First-principles data

crystal; symmetry; case; theory; remark; calculated VBM–CBM gap [eV]
InGa2B2P5(11-20) surface; R3m; t_film = 5.4 Å; HSE06; doubtful: the cells may differ in a second way, such as a distortion that only some of them made, so their differences needn't come from the stated change; 0.55
Zn4Al3; P63/m; (0001) surface, 4.6 Å film; HSEsol; -; 0.00
GaAl3P3As(11-20) surface; P3m1; t_film = 3.9 Å; HSE06; -; 2.85
Sc6BiSe3; P2_1/m; -; HSE12s; -; 0.00
ScInGa2N4(010) surface; C2/m; t_film = 7.8 Å; LDA; -; 0.00
AgBi2Se3Cl; P21/m; -; HISS; -; 1.24
Fe4IrAl5; -; (110) film, about 8 Å thick; PBEsol; -; 0.00
WMo2ReSe8; Pm; two-dimensional (2D) nanosheet, N = 2 layers; rev-vdW-DF2; -; 0.00